Compound	System	Method	Remark	O 1s XPS shift due to initial-state effects, measured from the substrate's own peak [eV]
hydroxylated m-ZrO2(-111) at a bridging OH coverage of 4.5 nm⁻²	O atom (bonded to C) of intact adsorbed CO, at a coverage of 0.75/nm²	r²SCAN ΔSCF on r²SCAN+rVV10 geometries	its lab check passed, but had no case like this	4.04
hydroxylated α-cristobalite SiO2(101) (single silanols, 4.9 OH/nm²)	surface O atom (bonded to Si, and to Sb of the adsorbate; 0.4 Å below the adsorbate-free surface's top heavy atom) beside the adsorbed product of the step O-Sb(NMe2)2* + H2S → O-Sb(NMe2)(SH)* + HNMe2 (earlier: Sb(NMe2)3 binds at O-H and loses NMe2 as HNMe2), at a coverage of 0.61/nm²	r²SCAN ΔSCF on r²SCAN+rVV10 geometries	its lab check passed, but had no case like this; the product may have lower forms	-0.34